Formula & Symmetry & Theory & Density [g/cm³] \\
\hline
TiV2Se4S2 & No. 156 & r2SCAN+rVV10 & 4.71 \\
C9H3FMn2O6 & No. 15 & r2SCAN+rVV10 & 2.36 \\